Computed values

Compound; Space group; Case; Method; Remark; Result
the gas-phase dissociative electron attachment e⁻ + Mo(NH3) → Mo⁻ + NH3; -; -; r2SCAN-D4//ωB97X-D3(BJ); "not checked against measurements; a ground state's spin is unsure"; minimum energy thermochemically required for the reaction at 0 K -0.10 eV
polar orthorhombic HfO2 (space group 29) with a cation-site Ce fraction of 6.25%; -; (001) film with εxx = εyy = -3% in the film plane, one Hf30Ce2O64 SQS supercell, homogeneous reversal via space group Pbcm, O atoms traversing the cation planes; PBEsol; not checked against measurements; "polarization reversal barrier 119.0 meV per formula unit; energy of the switched state relative to the initial state, with the dopant sites unchanged -0.2 meV per formula unit; half the switched polarization along c 68.4 μC/cm2"
the gas-phase dissociative electron attachment e⁻ + Ni(EtCp)2 → Ni(EtCp)⁻ + EtCp; -; -; B2GP-PLYP-D3(BJ)//ωB97X-D3(BJ); "not checked against measurements; a ground state's spin is unsure"; minimum energy thermochemically required for the reaction at 0 K 2.40 eV
isolated neutral Be–Cd atom pair; -; energetically lowest electronic state obtained; scalar-relativistic r2SCAN; -; highest occupied one-electron energy level at an internuclear separation of 2.6 Å -4.69 eV
Si2N2O/Si(001) interface; -; "Si atom (bonded to 2 N at 1.74 to 1.79 Å and 2 Si at 2.39 to 2.40 Å; 0.7 Å into the Si from the interface) in a stack"; HSE06; one small model of the interface; ground-state intrinsic atomic orbital (IAO) charge on the silicon atom 0.87 e
Hf(OiPr)4 adsorbed on amorphous SiO2 with 4.1 OH per nm²; -; molecular adsorbate, areal density 0.34 nm⁻²; r2SCAN+rVV10; "this method missed its lab check; one small patch, and a learned potential made the glass; counts from the monomer, though the vapour can be largely dimers; the surface is metastable, as it has a lower form; at best metastable, as a reacted form is lower in r2SCAN+rVV10"; adsorption energy E_ads (negative = exothermic) -1.60 eV
orthorhombic antipolar HfO2 (space group No. 61, Pbca) containing barium on 3.12% of its cation sites and charge-balancing oxygen vacancies on 1.56% of its O sites; -; in-plane lattice fixed to the polar phase's (111) plane at -1% biaxial strain, most stable orientation of this phase, one Hf31BaO63 special quasirandom structure; r2SCAN+rVV10; -; "ECN(Ba) 7.1; mean Ba bond length 2.605 Å; ECN(Hf) 6.7; mean Hf bond length 2.125 Å; ECN(O) 3.3; mean O bond length 2.124 Å"
amorphous Ga-Zn mixed oxide with a molar Ga-to-Zn ratio of 1:1; -; "Ga atom (bonded to 4 O; 3.62 Å from the defect) at interstitial H (charge -1; as a hydroxyl; nearest metals Zn at 2.5 Å, Ga at 2.6 Å, Zn at 2.6 Å, Zn at 2.6 Å and Zn at 2.6 Å)"; HSE06 on r2SCAN geometries; "such values missed their lab check; a learned potential made the glass; it may ionize in a larger cell; metals trap two of the electrons, and in HSE06 such forms are almost never as stable as charge +1; includes a lasting rearrangement of the glass"; quadrupole interaction constant C_Q of the ⁷¹Ga nucleus -5.1 MHz
hydroxyl-covered monoclinic ZrO2(-111) with a bridging OH density of 4.5 × 10¹⁴ cm⁻²; -; "surface O atom (bonded to H and Zr, and to Hf of the adsorbate; 0.9 Å above the adsorbate-free surface's top heavy atom) beside intact adsorbed HfCl4, surface coverage 0.75 nm⁻²"; r2SCAN ΔSCF on r2SCAN+rVV10 geometries; "its lab check passed, but had no case like this; a bond of the surface opens"; "BE(O 1s) relative to E_vac of the surface prior to adsorption (single-line experimental calibration) 536.56 eV; O 1s core-level shift with respect to the substrate line 1.90 eV; initial-state contribution to the O 1s core-level shift relative to the substrate peak 0.76 eV; O 1s final-state shift vs. the substrate line 1.14 eV"
isolated slab with 6 metal-atom layers built from bulk ferroelectric Pca21 Hf0.5Zr0.5O2 in the (001) orientation; -; polar axis c, Hf and Zr in alternate planes, with 1 × (O²⁻ added on the positive face and O²⁻ taken off on the negative face) per 26 Å² cell, faces named by its polarization as cut; r2SCAN on r2SCAN+rVV10 geometries; not checked against measurements; total energy of the corresponding bulk phase relative to the bulk m-phase (P21/c) 55.3 meV per cation
pristine Pt(111); -; "reaction [C4H9S]* + Hf(NMe2)4 → NMe2* + [C4H9S]Hf(NMe2)3 (Hf(NMe2)4 = tetrakis(dimethylamido)hafnium) at a full inhibitor layer of butanethiol (bound by BuSH → C4H9S* + ½ H2; 5.4 per nm²), less one molecule per cell,, 10 Pa gas pressure, 1.67 nm² cell"; transition-state theory on r2SCAN+rVV10; "not checked against measurements; a surface atom is drawn up, over an unknown barrier; from a constrained structure, not a true saddle; the final products' energy is unknown; with estimated vibrations"; "log10 of the net rate per site in s⁻¹ at 150 °C, ignoring competing reactions -32.9; log10 of the net rate per site in s⁻¹ at 250 °C, ignoring competing reactions -27.8; log10 of the net rate per site in s⁻¹ at 350 °C, ignoring competing reactions -24.3"
initially bare Si0.5Ge0.5(100), with buckled dimers (p(2×2)), after adsorbing 9.8 Br per nm²; -; removal of one surface atom as SiBr3(g), 1.23 nm² cell; RPBE//r2SCAN+rVV10; "not checked against measurements; a rebuilt layer, which a real surface needn't reach; an upper bound; one random arrangement of the alloy"; removal energy of the most easily removed site found, with surface species providing any ligands 0.52 eV
bare Mo(110); -; As atom (bonded to 3 H, and to Mo of the surface) of intact adsorbed AsH3, coverage 0.89 per nm²; r2SCAN ΔSCF on r2SCAN+rVV10 geometries; "not checked against measurements; at best metastable, as a reacted form is lower"; "As 3d5/2 BE shift from As with 3 bonded H neighbors in AsH3 vapor (WF of the adsorbate-free surface added) -1.82 eV; initial-state component of the As 3d5/2 XPS chemical shift with respect to As coordinated by 3 H in gaseous AsH3, after addition of the adsorbate-free substrate's work function 1.49 eV; screening contribution ΔE_scr to the As 3d5/2 XPS shift from As with 3 H nearest neighbours in AsH3 vapour, after adding the surface's pre-adsorption work function -3.31 eV"
cubic Sc2O3; Ia-3; N on O's site next to a vacancy of O, charge -1, atom: O with 4 Sc at 2.06 to 2.17 Å, 2.8 Å from the defect; HSE06 ΔSCF on r2SCAN geometries; such values missed their lab check; O 1s core-level shift (CLS) referenced to the ideal bulk crystal -0.43 eV
parallel bilayer of SnS2 on HfS2 in AbC CaB stacking; -; stacking listed bottom to top, anions in uppercase, layers strained to a common in-plane lattice constant; HSE06-D3(BJ) on r2SCAN+rVV10 geometries; "not checked against measurements; sensitive to the layer spacing, which this method didn't relax"; total energy relative to the AbC AbC-stacked bilayer 111.18 meV per unit cell
bare Ge(100)-p(2×2), buckled-dimer reconstruction; -; "reaction MoO2Cl* → MoO2* + Cl* (further dissociation; following MoO2Cl2 → MoO2Cl* + Cl*; the grafted Mo is bonded to three Ge of the surface), 1.28 nm² simulation cell"; transition-state theory on rev-vdW-DF2//r2SCAN+rVV10; "not checked against measurements; a lower path may exist"; "log10 of the rate constant in s⁻¹ at 100 °C -4.3; log10 of the rate constant in s⁻¹ at 200 °C -0.8; log10 of the rate constant in s⁻¹ at 300 °C 1.4; log10 of the rate constant in s⁻¹ at 400 °C 3.0"